DFT results

Calculations on a two-dimensional NbOBr<sub>2</sub> monolayer with the NbOI<sub>2</sub>-type lattice (at +4% strain along the halogen-bridged axis with the other axis held, uniform polarization reversal at fixed lattice, s is the path length over all atoms) with r2SCAN+rVV10 (remark: not checked against measurements) yield a polar displacement of the metals along the metal-oxygen chain axis at s = 0.04 Å of 0.10 Å, a polar displacement of the metals along the metal-oxygen chain axis at s = 0.08 Å of 0.08 Å, a polar displacement of the metals along the metal-oxygen chain axis at s = 0.12 Å of 0.05 Å, a polar displacement of the metals along the metal-oxygen chain axis at s = 0.17 Å of 0.02 Å and a polar displacement of the metals along the metal-oxygen chain axis at s = 0.22 Å of 0.00 Å.